Calculated properties

## AgZnNbO4 in C2, C2 order
r2SCANh results
calculated energy gap: 2.4 eV

## orthorhombic Ti$_3$SiC in Cmcm
HSE06 results
calculated energy gap: 0.0 eV

## rhombohedral TaTiNbW$_4$Cr in R$\bar{3}$m, R-3m order with 100% unlike pairs
HSE06 results
calculated energy gap: 0.0 eV

## rhombohedral Ta$_2$NbMo$_3$ in R$\bar{3}$m, on the lattice of Hf2NbMo3
r2SCAN+rVV10 results
calculated energy gap: 0.0 eV

## rhombohedral MoSnS$_2$Se$_2$ in R3m, at 3 GPa
HSE06+D3(BJ) results
remark: doubtful
calculated energy gap: 0.4 eV

## orthorhombic TiCl$_2$ in Fmm2
AK13 results
calculated energy gap: 1.0 eV

## Cs2Cu2Cd2Se3S in Cm, +0.75% uniaxial strain along [100]
M06-SX results
calculated energy gap: 3.1 eV

## trigonal Ti$_3$S$_4$Se$_2$ in P3m1
vdW-DF2 results
calculated energy gap: 0.0 eV

## tetragonal Sr$_6$SnSiO$_2$ in P4/mmm
HSE06 results
calculated energy gap: 0.2 eV

## trigonal Ba$_2$GeTe$_3$ in P$\bar{3}$m1
r2SCAN0 results
calculated energy gap: 2.5 eV

## lithium niobate-type MgTiO$_3$, -2% biaxial strain in the (0001) plane
PBEsol results
calculated energy gap: 3.5 eV
experiment: unstrained MgTiO3 (geikielite, R-3): band gap = 3.7 eV

## orthorhombic LaNi$_3$PtAl$_6$ in Amm2, on the lattice of LaNi3PtGa6
HSE06 results
calculated energy gap: 0.0 eV

## monoclinic GePtS$_3$Se in Pm, on the lattice of ZrPtS3Se
HSE06 results
calculated energy gap: 1.7 eV

## tetragonal Ti$_4$CrN$_4$ in I4/m
HISS results
calculated energy gap: 0.0 eV

## Y5Mo2O12 in C2/m, +3% uniaxial strain along [100]
HSE06 results
calculated energy gap: 1.3 eV

## orthorhombic CaPdS$_2$O in Cmcm
HSE06 results
calculated energy gap: 0.0 eV

## triclinic C$_6$H$_6$N$_4$O$_2$ in P$\bar{1}$, +2% biaxial strain in the (100) plane, other dimensions held
rVV10 results
calculated energy gap: 2.3 eV

## orthorhombic-I HfO$_2$, +3% shear strain between [001] and [010]
M11 results
calculated energy gap: 11.8 eV
experiment: unstrained HfO2 (amorphous): band gap = 5.7 eV (electron energy loss spectroscopy)

## monoclinic CaGeCl$_4$ in C2/m
rev-vdW-DF2 results
calculated energy gap: 2.9 eV

## cubic ScSb in P2$_1$3
M06-SX results
remark: doubtful
calculated energy gap: 0.4 eV

## trigonal Ca$_2$Al$_2$Te$_5$ in P$\bar{3}$m1, +0.8% biaxial strain in the (0001) plane
LDA results
remark: doubtful: the gap is so narrow that the bands may be crossed or inverted
calculated energy gap: 0.1 eV

## SF6 in Im-3m, at 6 GPa
rev-vdW-DF2 results
calculated energy gap: 5.9 eV

## cubic V$_3$Ni in Pm$\bar{3}$n, +1.2% biaxial strain in the (001) plane
PBEsol results
calculated energy gap: 0.0 eV
experiment: unstrained V3Ni (A15, Pm-3n): band gap = 0 eV (a metal, no gap)

## tetragonal Ba$_2$OSe in P4/nmm
HSE06 results
calculated energy gap: 3.1 eV

## orthorhombic C$_4$H$_6$N$_2$S$_2$Sn in Pmmn
PBEsol+D3(BJ) results
calculated energy gap: 4.0 eV

## trigonal Ba$_3$SrNb$_2$O$_9$ in P$\bar{3}$m1
PBEsol results
calculated energy gap: 3.0 eV

## Li4Sr4As3P in Pm
BEEF-vdW results
calculated energy gap: 1.3 eV

## monoclinic Co$_3$Pt$_3$Cu in Cm, +2.25% shear strain between [001] and [010]
PBEsol+DMFT results
calculated energy gap: 0.0 eV

## orthorhombic Zr$_6$FeCd$_5$ in Immm
r2SCAN+SOC results
calculated energy gap: 0.0 eV

## orthorhombic C$_2$N$_2$S in Pbca, +3% biaxial strain in the (100) plane
RS-DDH results
calculated energy gap: 6.8 eV

## monoclinic YSc$_2$Al$_2$N$_5$ in C2/m, -1% biaxial strain in the (001) plane
HSE06 results
calculated energy gap: 1.8 eV

## rhombohedral LuWN$_3$ in R3c
LDA results
calculated energy gap: 1.5 eV